Calculated properties

Calculations on P on O's site in tetragonal PbTiO3 (space group P4mm) (on the 2c site with 2 Ti neighbours at a mean 1.97 Å) with DFT (r2SCAN) yield a QTAIM charge of the P atom with the defect in the +7 charge state of 3.27 e, a QTAIM charge of the P atom with the defect in the +6 charge state of 2.91 e, a QTAIM charge of the P atom with the defect in the +5 charge state of 2.37 e and a QTAIM charge of the P atom with the defect in the -1 charge state of -1.08 e.